## O vacancy near the interface of orthorhombic Hf0.5Zr0.5O2(100) on amorphous SiO2, at a depth of 5.9 Å in orthorhombic Hf0.5Zr0.5O2, measured from interface 1
r²SCAN results
remark: one site in one model; the same calculation in HSE06 missed its lab check
transition level above valence band of orthorhombic Hf0.5Zr0.5O2 (+2/+1): 2.82 eV
transition level above valence band of orthorhombic Hf0.5Zr0.5O2 (+1/0): 3.33 eV
transition level above valence band of orthorhombic Hf0.5Zr0.5O2 (0/-1): 4.21 eV
transition level above valence band of orthorhombic Hf0.5Zr0.5O2 (-1/-2): 4.33 eV